Computed values

[hybrid DFT (HSE06)] monoclinic HfO2 (space group P21/c), Ba on Hf's site next to Mg on Hf's site (remark: shallow levels aren't counted): lowest stable net charge = -4 e
[hybrid DFT (HSE06)] HfZrO4 (space group Pc), La on Hf's site next to Ti on Hf's site, an ordered alloy (remark: shallow levels aren't counted): lowest stable net charge = -3 e